First-principles data

compound, space group, system, theory, remark, result
NTe, Cmcm, unrelaxed symmetry: Cmcm, HSE, doubtful: it includes the strain energy of another functional's geometry, formation energy 1.00 eV/atom
Mo4CrMn3, P4/mmm, under biaxial strain of +2% in the (001) plane, r²SCAN, doubtful, volume 14.3 Å³/atom
CoRu8, I4/mmm, on the lattice of CoNi8, GGA-PBEsol, -, mean distance to the nearest neighbour 2.420 Å; mean distance from the Ru site to its 12 nearest neighbours 2.451 Å
ZrTaPd8, Cmmm, -, GGA-PBEsol, -, formation energy -0.24 eV/atom
ordered Hf0.5Zr1.5PbAs, P3m1, -, HSE, -, calculated band gap 0.00 eV
Cu2ZnPbS2Se2, Fmm2, -, r²SCAN, -, density of states within about 0.2 eV of the Fermi level 0.285 states/eV per atom; shear modulus (Hill average) 22.68 GPa; Young's modulus (Hill average) 60.86 GPa; Poisson's ratio (Hill average) 0.342; longitudinal speed of sound in a polycrystal 4.032 km/s; transverse speed of sound in a polycrystal 1.977 km/s
Ag7Cu, R-3m, -2% biaxial strain in the (0001) plane, r²SCAN, -, "density of states within about 0.2 eV of the Fermi level 0.253 states/eV per atom; mean in-plane stress, positive in tension -4.068 GPa"
NbCoNi2Al4, P4/mmm, -, PET-OMat-S (machine-learned potential), -, lowest optical phonon at the zone centre (negative if imaginary) 94.42 cm⁻¹
Ba2CuSi2O7, P-421m, -, HSE, -, net magnetic moment 0.08 μB/atom
TiMo2Se6, P3m1, -, r2SCAN+D3(BJ), -, lattice constant a 3.360 Å; lattice constant c 19.19 Å; density 6.317 g/cm³; mean distance to the nearest neighbour 2.536 Å; shortest distance from Se to its first shell of neighbours 2.531 Å; longest distance from Se to its first shell of neighbours 2.539 Å
CsHgZn3As3, Pmm2, -, OFR2, -, formation energy -0.23 eV/atom
Ca2LaInSi, I4mm, -, GGA-PBEsol, -, volume 28.4 Å³/atom
AgFe4MnSe8, F-43m, -, GGA-PBEsol, not the ground state, net magnetic moment 0.43 μB/atom
FeCo3Si2, C2/m, -, GGA-PBEsol, -, volume 10.5 Å³/atom
ordered Ta0.5Nb0.5N, P-3m1, -, HSE, -, density of states within about 0.2 eV of the Fermi level 0.186 states/eV per atom; mean Fermi velocity 5.919 10⁵ m/s
Hf2NbFe4Ge4, Immm, -, MACE-MPA-0 (machine-learned potential), without LO-TO splitting, highest zone-center phonon frequency 285 cm-1
K2Cd2STeSe, Cm, -, GGA-PBEsol, doubtful, hole mass (harmonic mean over directions) 0.471 m_e
Mg3NbAu4, P4/mmm, "(001) biaxial strain, ε∥ = +2%, ε⊥ = 0", revTPSS, -, density of states within about 0.2 eV of the Fermi level 0.437 states/eV per atom
Sc2CoCrO6, R-3, -, HSE, -, formation energy -2.70 eV/atom
Mg2PdAl, P6_3/mmc, -, GGA-PBEsol, -, bulk modulus 81 GPa
Pb5CdSe3S3, P4/mmm, -, GGA-PBEsol, -, bulk modulus 56 GPa
K4AuI2Cl, Cmmm, -, BEEF-vdW, -, calculated band gap 3.20 eV
SiAs2O7, P63/m, -, MACE-MPA-0 (machine-learned potential), -, formation energy -1.70 eV/atom
CdSbI, P2_1/m, -, rVV10, -, lattice constant a 5.006 Å; lattice constant b 4.395 Å; lattice constant c 11.01 Å; density 5.078 g/cm³; mean distance to the nearest neighbour 2.857 Å; β of the conventional cell 103.0 °